Calculated properties

Sr2Ga2S5 [P-3m1], temperature: 300, mass of: Sr, mass: 40.1 / Boltzmann equation in r²SCAN+rVV10, with Sr's mass set to 40.1 / share of κ_lat due to interband phonon tunnelling at 300 K (r2SCAN, Boltzmann equation, mass substitution on one element): 4.14 % / Γ_4ph/Γ_total of heat-carrying phonons at 300 K (r2SCAN, BTE, mass of one element changed): 8.8 % / phonon mean free path at 50% cumulative lattice thermal conductivity at 300 K (BTE, r2SCAN, one element's mass changed): 26.0 nm / lattice thermal conductivity along the a axis at 300 K from the Boltzmann transport equation in r2SCAN with the atomic mass of one element changed: 6.97 W/m-K / phonon thermal conductivity along the b axis at T = 300 K from r²SCAN Boltzmann transport calculations with the mass of one atomic species modified: 6.97 W/m-K / phonon thermal conductivity in the c direction at 300 K from the BTE with r2SCAN force constants and one element assigned a different mass: 1.61 W/m-K
ordered Mg₀.₂₅Hg₀.₇₅S [I4̄2m], temperature: 300 / Boltzmann equation in PBEsol / isotropic average of κ_ph at T = 300 K from the Peierls-Boltzmann equation at the PBEsol level: 0.89 W/m-K / lowest directional κ_L at 300 K from the PBEsol phonon Boltzmann transport equation: 0.88 W/m-K / lattice thermal conductivity anisotropy κ_max/κ_min at 300 K (PBEsol, BTE): 1.03 / mean relative phonon linewidth at 300 K (BTE, PBEsol): 4.47 % / interband tunnelling share of κ_lat at 300 K (Boltzmann equation, PBEsol functional): 15.57 %
orthorhombic potassium metaniobate / hybrid DFT (HSE06) / calculated minimum vertical gap between the valence and conduction bands: 4.24 eV
Ti₄CN₃ [Pm3̄m] / anisotropic Eliashberg theory in r²SCAN / anisotropic Eliashberg T_c (r2SCAN, with any spin-orbit correction): 6.2 K